Simulation summary

| formula | symmetry | case | theory | elastic Debye temperature [K] | measured |
|---|---|---|---|---|---|
| Al1 Ga1 N1 P1 | Pmc2_1 | - | PET-OMat-S (machine-learned potential) | 564.2 | - |
| Al1 As2 Ga2 Sb1 | Imm2 | - | MACE-MPA-0+D3(BJ) (machine-learned potential) | 278.8 | - |
| ordered Sn1.5Ge1.5N4 | R-3m | - | r2SCAN+D3(BJ)-ATM | 656.1 | - |
| Al1 In2 N3 | Immm | in the unit cell of Sc2AlN3 | r²SCAN | 680.7 | - |
| Ti | P6/mmm | - | spline MEAM (force field) | 419.8 | Ti (hcp, P63/mmc): Debye temperature 426 K (0 K, calorimetric) |
| ordered Ge0.125Si0.875C | Pm | - | PET-OMAD-S (machine-learned potential) | 1032 | - |
| Al1 As2 Ga4 P3 | Cm | - | GFN1-xTB (tight binding) | 348.8 | - |
| fcc Ni | - | - | LDA | 541.9 | Debye temperature 456 K (calorimetric, low-temperature limit) |